We ran LDA on a nanosheet of Ge2PBr (biaxial in-plane strain ε = -1%) (remark: without LO-TO splitting) and found that its highest-frequency Γ mode without LO–TO splitting is 379 cm-1.

We ran rSCAN on ZrVN2 in R-3m (remark: doubtful: it includes the strain energy of another functional's geometry) and found that its E_form is -1.48 eV per atom.

We ran GGA-PBEsol on ordered In0.4Al0.6P in Imm2 ((100) biaxial strain, ε = +2%) and found that its average volume per atom is 22.9 Å³ per atom.

When HfPtTe4 in P2/m is calculated with rVV10, the average volume per atom is 29.9 Å³ per atom.